First-principles data

1. tetragonal Ca<sub>2</sub>Ir<sub>2</sub>In (P4/mbm, #127): PBEsol E<sub>f</sub> -0.34 eV per atom